DFT results

- orthorhombic Al2Ga2As3Sb in #38: HSE formation enthalpy -0.45 eV atom⁻¹
- monoclinic Tl2SnPbSe3 in #8, using the Tl2SnPbS3 cell parameters: r²SCAN calculated band-gap energy 0.00 eV
- monoclinic CaClI in #12, under uniaxial strain of -1.5% in the [001] direction: GW (G₀W₀@HSE06) calculated band-gap energy 6.81 eV
- rhombohedral Bi3InSe3Te3 in #160: PET-MAD-S 1.6+D3(BJ) (machine-learned potential) formation enthalpy -0.40 eV atom⁻¹